Computed values

When α-thorium disilicide is calculated with DFT-PBEsol, the modulus of elasticity in shear is 49 GPa and the E is 129 GPa.
We ran DFT-r2SCAN on orthorhombic SnPdPr (Pnma, orthorhombic) and found that its modulus of elasticity in shear is 36 GPa and its E is 96 GPa.
We ran r2SCAN+rVV10 on orthorhombic La4O4S3 (Amm2, orthorhombic) and found that its modulus of elasticity in shear is 38 GPa and its E is 101 GPa.
When orthorhombic AgMoO6As (P2_12_12_1, orthorhombic) is calculated with DFT-r2SCAN, the modulus of elasticity in shear is 25 GPa and the E is 61 GPa.
We ran r2SCAN+rVV10 on WC-type zirconium monotelluride and found that its modulus of elasticity in shear is 61 GPa and its E is 152 GPa.
When rhombohedral Al2MgSe2S2 (R-3m, rhombohedral) is calculated with DFT-r2SCAN, the modulus of elasticity in shear is 17 GPa and the E is 41 GPa.
When trigonal GaSrGeH (P3m1, trigonal) is calculated with r2SCAN+rVV10, the modulus of elasticity in shear is 46 GPa and the E is 107 GPa.
We ran DFT-r2SCAN on TmPtIn (P-62m) and found that its modulus of elasticity in shear is 39 GPa and its E is 105 GPa.
When thallous nitrate-III is calculated with DFT-r2SCAN, the modulus of elasticity in shear is 11 GPa and the E is 28 GPa.
We ran DFT-r2SCAN on tetragonal Rh8Ni (I4/mmm, tetragonal) and found that its modulus of elasticity in shear is 146 GPa and its E is 372 GPa.
We ran r2SCAN+rVV10 on Ag3SnTe3 (R-3) and found that its modulus of elasticity in shear is 16 GPa and its E is 43 GPa.
When monoclinic Bi16Al31NiP16 (C2, monoclinic) is calculated with r2SCAN+rVV10, the modulus of elasticity in shear is 33 GPa and the E is 84 GPa.
We ran DFT-r2SCAN on La2O(CN2)2 (C2/c) and found that its modulus of elasticity in shear is 39 GPa and its E is 103 GPa.
We ran DFT-PBEsol on Hf6C5N (C2/m) and found that its modulus of elasticity in shear is 202 GPa and its E is 480 GPa.
We ran r2SCAN+rVV10 on CaZrBi (I4/mmm) and found that its modulus of elasticity in shear is 33 GPa and its E is 82 GPa.
We ran r2SCAN+rVV10 on orthorhombic Zn3Rb2SiAs4 (C222, orthorhombic) and found that its modulus of elasticity in shear is 20 GPa and its E is 51 GPa.
When tetragonal Pt4NaSi4 (I422, tetragonal) is calculated with DFT-r2SCAN, the modulus of elasticity in shear is 50 GPa and the E is 134 GPa.
We ran DFT-r2SCAN on orthorhombic GaNi3La3 (Cmcm, orthorhombic) and found that its modulus of elasticity in shear is 9 GPa and its E is 27 GPa.
When monoclinic PrAsO3 (P2_1/c, monoclinic) is calculated with r2SCAN+rVV10, the modulus of elasticity in shear is 46 GPa and the E is 118 GPa.
We ran r2SCAN+rVV10 on pilsenite (Bi4Te3) (R-3m, rhombohedral) and found that its modulus of elasticity in shear is 22 GPa and its E is 55 GPa.
We ran r2SCAN+rVV10 on orthorhombic Cd2HgY3Cs3Se9 (Cmcm, orthorhombic) and found that its modulus of elasticity in shear is 18 GPa and its E is 44 GPa.
We ran DFT-r2SCAN on Zr6CoIn2 (P-62m) and found that its modulus of elasticity in shear is 52 GPa and its E is 135 GPa.
We ran DFT-r2SCAN on orthorhombic In3Ti13 (Amm2, orthorhombic) and found that its modulus of elasticity in shear is 35 GPa and its E is 95 GPa.
We ran DFT-r2SCAN on layered perovskite MgRb2F4 and found that its modulus of elasticity in shear is 23 GPa and its E is 59 GPa.
When orthorhombic Ag2Sr (Imma, orthorhombic) is calculated with r2SCAN+rVV10, the modulus of elasticity in shear is 20 GPa and the E is 53 GPa.
We ran DFT-r2SCAN on CaB6 (Pm-3m) and found that its modulus of elasticity in shear is 92 GPa and its E is 231 GPa. Experiment gives it a Young's modulus of 451 GPa (CaB6 type).
When hexagonal Nb3SeS3 (P6_3/m, hexagonal) is calculated with DFT-r2SCAN, the modulus of elasticity in shear is 49 GPa and the E is 124 GPa.
When corundum-type rhodium sesquioxide (NSP calculation) is calculated with DFT-r2SCAN, the modulus of elasticity in shear is 112 GPa and the E is 293 GPa.
When Ca6Ag16N (Im-3m) is calculated with DFT-r2SCAN, the modulus of elasticity in shear is 28 GPa and the E is 75 GPa.
When cubic Ga2PtLi (Fm-3m, cubic) is calculated with DFT-r2SCAN, the modulus of elasticity in shear is 36 GPa and the E is 98 GPa.
When monoclinic NbHf4ScSi4 (Pm, monoclinic) is calculated with DFT-r2SCAN, the modulus of elasticity in shear is 102 GPa and the E is 249 GPa.
When AgAlSnSe4 (I-4) is calculated with r2SCAN+rVV10, the modulus of elasticity in shear is 16 GPa and the E is 41 GPa.